Within r2SCAN meta-GGA, the neutral point defect V(Zr) in HfZrCu6 [Pmm2] (32-atom cell, from the pure elements) is found to have a formation energy of 2.6 eV.

Within HISS+SOC, a thin film exposing the (110) face of Hf2ZnIn (about 8 Å thick, with Mg for the outermost In) is found to have an electron work function of 4.0 eV.